## m-hafnium oxide, complex formed by a tungsten-on-hafnium substitution and a calcium-on-hafnium substitution (WHf–CaHf), charge -2, spin 1, about C1 symmetry, nucleus: Hf with 7 O at 2.05 to 2.23 Å, 3.41 Å from the atom with the most spin
PBEsol on HSE06 geometries results
remark: hardly checked against measurements for such a metal; the isotropic part lacks core polarization
isotropic ¹⁷⁷Hf hyperfine coupling a: 5.97 MHz
axial ¹⁷⁷Hf hyperfine coupling b (A∥ = a + 2b): 0.13 MHz